Pnma LaFeO3(110)/P6_3/mmc WSe2(0001) heterointerface by r²SCAN+rVV10 with HSE06 band edges -> valence offset (film less substrate) -0.995 eV, conduction offset (film less substrate) 1.25 eV
I4/mmm Ca4P2O(001) on Fm-3m NaCl(100) by r²SCAN+rVV10 -> work of separation 0.341 J/m², shortest distance across 2.93 Å, interface dipole 0.604 eV